DFT results

- Sm2As4O9 in P-1: HSE (remark: 4f levels left out) computed direct band gap 4.47 eV
- Nb2Co3Ga(10-11) slab in P63/mmc: r²SCAN surface formation energy 2.62 J m-2